Computed values

At the r²SCAN+U level, MnReBr<sub>2</sub>Cl<sub>4</sub> (space group C2, monoclinic) shows a calculated density of 4.11 g/cm³ and a decomposition energy (negative if stable) of -21 meV atom⁻¹.
According to r²SCAN+rVV10, SbB3O6 (space group C2) has a calculated density of 3.89 g/cm³, a decomposition energy (negative if stable) of -23 meV atom⁻¹ and an energy of cohesion of 6.20 eV atom⁻¹.
At the GGA-PBE level, RuTe2 (space group Pa-3) shows a calculated density of 8.76 g/cm³, a decomposition energy (negative if stable) of 7 meV atom⁻¹ and an energy of cohesion of 4.17 eV atom⁻¹. Measurements on it find a density of 9.066 g/cm³ (pyrite).
At the r²SCAN level, Ca<sub>2</sub>Tb<sub>3</sub>Si<sub>3</sub> (space group Cmcm, orthorhombic) shows a calculated density of 5.13 g/cm³ and a Fermi-level density of states of 0.228 per eV per atom.
According to r²SCAN, Cs3Lu2Cl9 (space group P-3m1) has a calculated density of 3.96 g/cm³, a decomposition energy (negative if stable) of 15 meV atom⁻¹ and an energy of cohesion of 4.12 eV atom⁻¹.
At the GGA-PBE level, CrFe<sub>4</sub>Si<sub>3</sub> (space group Im-3m, cubic) shows a calculated density of 6.97 g/cm³, a decomposition energy (negative if stable) of 25 meV atom⁻¹ and an energy of cohesion of 5.07 eV atom⁻¹.
According to r²SCAN, CaRhF<sub>6</sub> (space group R-3, rhombohedral) has a calculated density of 3.66 g/cm³ and an energy of cohesion of 4.27 eV atom⁻¹.
According to r²SCAN+U, BaFeO<sub>3</sub> (space group R3m, rhombohedral) has a calculated density of 6.08 g/cm³. Experiment gives BaFeO3 (perovskite type) a density of 6.303 g/cm³ (X-ray cell volume).
According to r²SCAN+rVV10, RbTaF<sub>6</sub> (space group R-3, rhombohedral) has a calculated density of 5.13 g/cm³, a decomposition energy (negative if stable) of -60 meV atom⁻¹ and an energy of cohesion of 5.36 eV atom⁻¹.
At the r²SCAN level, KLiFeSe<sub>2</sub> (space group I-4m2, tetragonal) shows a calculated density of 3.72 g/cm³, a decomposition energy (negative if stable) of 55 meV atom⁻¹ and an energy of cohesion of 3.46 eV atom⁻¹.
At the r²SCAN level, YScCuZn (space group P4/nmm, tetragonal) shows a calculated density of 5.56 g/cm³, a decomposition energy (negative if stable) of 20 meV atom⁻¹, an energy of cohesion of 3.68 eV atom⁻¹ and a Fermi-level density of states of 0.80 per eV per atom.
At the r²SCAN+U+rVV10 level, wurtzite CoO shows a calculated density of 5.26 g/cm³. As measured, CoO (halite, Fm-3m) has a density of 6.45 g/cm³ (calculated from molar volume).